When Ru(acac)3* → Ru(acac)2* + acac* on O-precovered Ru(0001) (5.0 O/nm²) (1.59 nm² cell, acac: acetylacetonate) is calculated with optB88-vdW//rev-vdW-DF2 (remark: the same calculation in rev-vdW-DF2 missed its lab check on clean surfaces' barriers; the barrier may be far too high, as the path may not begin at the reactant's lowest pose; any barrier to entering the layer is left out; DFT didn't follow the whole path), the energy of the transition state relative to the gas-phase reactant is -1.56 eV.